DFT results

When a single In atom adsorbed on Rh(100) is calculated with r2SCAN+rVV10 (remark: the program warned about an electronic state), the nearest-neighbour distance to Rh at the saddle point for the most facile hop is 2.63 Å, the height above the topmost atom of the clean surface at the saddle point of the lowest-barrier hop is 2.25 Å, the net atomic charge from Bader analysis at the saddle of the easiest hop is 0.47 e and the unsigned Hirshfeld spin moment of the adatom in the transition state for the easiest hop is 0.00 Bohr magnetons.